Simulation summary

Compound & Symmetry & Functional & Shear modulus [GPa] & Modulus of elasticity in tension [GPa] \\
\hline
Li4Al3NbO8 & P3m1 & DFT (r2SCAN) & 98 & 242 \\
SrLa7Ni4Se8S8 & Cm & DFT (r2SCAN) & 32 & 83 \\
CaHf5TiTaCo7Sb8 & R3m, rhombohedral & DFT (r2SCAN) & 74 & 184 \\
BeV4Se7S & R3m, rhombohedral & DFT (r2SCAN) & 45 & 111 \\
TcTeSe & F-43m, cubic & r²SCAN+rVV10 & 43 & 108 \\
NH4In4IBr4 & P21/m & r²SCAN+rVV10 & 7 & 19 \\
KPtBi & P21/m, monoclinic & DFT (r2SCAN) & 12 & 32 \\
Ba2SnSbO6 & Fm-3m, cubic & DFT (r2SCAN) & 88 & 219 \\
Ge3SiO4Se4 & P-4 & DFT (r2SCAN) & 21 & 54 \\
Mn6TeO12 & R-3, rhombohedral & DFT (r2SCAN) & 80 & 204 \\
Sr3Ti3O8 & Cmmm, orthorhombic & DFT (r2SCAN) & 98 & 247 \\
CaAg2 & Imma, orthorhombic & DFT-PBEsol & 18 & 49 \\
ruthenarsenite (ruthenium arsenide) & - & DFT (r2SCAN) & 85 & 222 \\
LiAgF4 & C2/c & DFT (r2SCAN) & 22 & 56 \\
LaNiSb & F-43m, cubic & DFT (r2SCAN) & 37 & 96 \\
Sn2Ge & P42/ncm, tetragonal & DFT (r2SCAN) & 28 & 71 \\